Calculated properties

crystal  space group  case  functional  remark  result
silicon  -  Se–O complex (Se_Si–O_i), charge +1, spin 1/2, about Cs symmetry, nucleus: Se with 4 Si at 2.43 to 2.59 Å, part of the defect, 2.59 Å from the atom with the most spin  HSE06  probably depends on the cell's size; the isotropic part lacks core polarization; in a test radical the isotropic part was over 25% off the all-electron value  principal value of A(⁷⁷Se) with the smallest absolute value 1525 MHz; intermediate-magnitude principal value of the ⁷⁷Se hyperfine tensor 1548 MHz; largest-magnitude principal Se-77 HFCC 1564 MHz
niobium cluster (n = 2) on a bare GaAs(110) substrate  -  most stable horizontal arrangement  r2SCAN+rVV10  -  shortest Nb-Nb distance in the cluster 2.89 Å; min. distance to a surface gallium atom 2.51 Å; cluster net charge from Bader analysis 1.98 e; μ_spin(cluster), Hirshfeld 0.0 μ_B; adhesion energy from a single-point free-cluster reference at the supported geometry (positive if bound) 7.61 eV
the aqueous cleavage of the Si-H bond of SiH(OH)2-H by water  -  3 further explicit waters, in pure water, associative path  r2SCAN-D4/SMD//B3LYP-D4  this method missed its lab check; the change with temperature is unreliable  log10(k_Eyring/s⁻¹) per bond at 80 °C in pure water 0.0; log10(k_Eyring/s⁻¹) per bond at 160 °C in pure water 0.9
gaseous SeOF3  -  name: trifluorooxoselenium  G0W0@ωB97X-D3(BJ)//ωB97X-D3(BJ)  not checked against measurements  binding energy of the occupied level numbered 7 from the HOMO, degenerate sets counted once 16.4 eV; binding energy of the occupied level numbered 8 from the HOMO, degenerate sets counted once 16.7 eV; binding energy of the occupied level numbered 9 from the HOMO, degenerate sets counted once 17.3 eV; binding energy of the occupied level numbered 10 from the HOMO, degenerate sets counted once 18.1 eV; binding energy of the occupied level numbered 11 from the HOMO, degenerate sets counted once 19.1 eV; binding energy of the occupied level numbered 12 from the HOMO, degenerate sets counted once 19.6 eV
oxidative addition Pt(CH2CHCH2)2(g) + N2H4(g) → Pt(CH2CHCH2)2(NH2)2(g)  -  -  ωB97M-V//ωB97X-D3(BJ)  this method missed its lab check on transition metals' reaction enthalpies; a species has a lower, rearranged form  H(products) − H(reactants) at 298 K 32.9 kJ/mol; reaction Gibbs free energy (T = 100 °C, p = 1 bar) 96.3 kJ/mol; reaction Gibbs free energy (T = 200 °C, p = 1 bar) 112.8 kJ/mol; reaction Gibbs free energy (T = 300 °C, p = 1 bar) 128.9 kJ/mol; reaction Gibbs free energy (T = 400 °C, p = 1 bar) 144.7 kJ/mol
tetragonal PbTiO3  P4mm  interstitial Mn  DD-RSH-CAM  a lower state may be missing; this method missed its lab check on levels  zero-phonon energy for hole capture at a centre of charge +2 2.60 eV; reorganization energy for hole capture by the q = +2 defect 0.62 eV; mean phonon energy ħω for hole capture at q = +2 49 meV; lower bound on the Huang–Rhys factor S for hole capture in charge state +2 12.6; classical barrier ΔEb for non-radiative hole capture in the +2 charge state 1.58 eV; free-to-bound emission peak (radiative hole capture, initial q = +2) 1.98 eV
alpha-beryllium oxide  -  vacancy-mediated N diffusion on the O sublattice, path: the lowest for long-range travel within one plane, charge -1  GGA-PBEsol  a rival form or path lies close; not checked against measurements  lowest eigenvalue of the saddle-point elastic dipole tensor relative to the orientation-averaged ground state (positive for lattice expansion) 2.2 eV; intermediate principal value of the saddle-point elastic dipole tensor relative to the orientation-averaged ground state (positive = expansive) 4.1 eV; maximum eigenvalue of the elastic dipole difference P_saddle − ⟨Pgs⟩, with ⟨ ⟩ the average over orientations (positive = expansive) 12.2 eV
bare Al(111)  -  ordered monolayer of the thiol C12H10S (R-SH → RS* + ½ H2, R = biphenyl-4-yl), 4.15 molecules per nm², 2 per cell  optB88-vdW on rev-vdW-DF2 geometries  this kind of calculation missed its lab check; such changes were mostly too negative; noisy by about 0.05 eV; a thicker slab binds a little more weakly  work function shift ΔΦ on coating -0.64 eV
amorphous In-Ga oxide (In:Ga = 1:5)  -  O atom (bonded to 3 Ga; to 4 Ga without the defect; 2.50 Å from the defect) at an O vacancy holding one H (charge -1; as H on metal; the missing O was bonded to 3 Ga; nearest metals Ga at 1.4 Å, Ga at 1.9 Å, Ga at 2.0 Å, Ga at 3.2 Å and Ga at 3.5 Å)  HSE06 on r2SCAN geometries  such values missed their lab check; a learned potential made the glass; metals trap two of the electrons, and in HSE06 such forms are almost never as stable as charge +1; the sign means little, as η is near 1  nuclear quadrupole coupling constant C_Q of ¹⁷O -5.46 MHz
anatase-structured TiO2–HfO2 ordered as a (100) superlattice  -  2 and 2 cation planes in turn, stress-free, space group Pmna, the ideal anatase cell's axes, single domain at 0 K and fixed strain  r2SCAN+rVV10 with PBEsol's Born charges and ε∞  this method missed its lab check; functionals give different space groups  k value normal to the layers between fields of ±1 MV/cm 24.0; induced polarization P_ind (1 MV/cm, E ⊥ layers) 2.04 μC/cm²; stored energy density U at 1 MV/cm along the stacking direction 1.02 J/cm³
monoclinic zirconia  -  Cl–vacancy complex (Cl_O–V_O), charge 0, spin 1/2, on the O site with 3 Zr at a mean 2.09 Å and the O site with 3 Zr at a mean 2.09 Å, about C1 symmetry, nucleus: Zr with 5 O at 2.11 to 2.34 Å and 1 Cl at 2.42 Å, with the most spin  r2SCAN on HSE06 geometries  hardly checked against measurements for such a metal; the orbital term is left out, and may be large; the isotropic part lacks core polarization; in a test radical the isotropic part was over 25% off the all-electron value  Zr-91 spin-dipolar hyperfine constant A_dip (A∥ = A_iso + 2A_dip) 10.2 MHz
bilayer of H-WSTe (S-W-Te from the bottom) sliding from AbA BcB to AbA CaC stacking  -  stacking written from the bottom layer up, anion sites capitalized  LDA  not checked against measurements; rough, as the gap is nearly or fully closed  change in the potential step ΔV = V(vacuum above) − V(vacuum below) 136.4 mV; switchable 2D polarization (half the absolute change in out-of-plane dipole moment per unit area) 0.604 pC/m; Eb for sliding out of AbA BcB stacking 32.22 meV per unit cell; sliding barrier per area (out of AbA BcB stacking) 3.417 meV/Å²; activation barrier Ea for lateral sliding from the AbA CaC stacking order 9.90 meV per unit cell; peak interlayer shear stress (out of AbA BcB stacking) 825 MPa